DFT results

crystal, case, functional, remark, ²⁹Si Fermi contact term [MHz], ²⁹Si anisotropic hyperfine parameter b (with A∥ = a + 2b) [MHz]
Si, "Ga_Si–In_Si pair, charge -1, spin 1/2, about C3v symmetry, nucleus: Si with 4 Si at 2.35 to 2.36 Å, 7.94 Å from the atom with the most spin, mean of 3 alike", DD-PBE0 on HSE06 geometries, the isotropic part lacks core polarization, -8.28, -1.54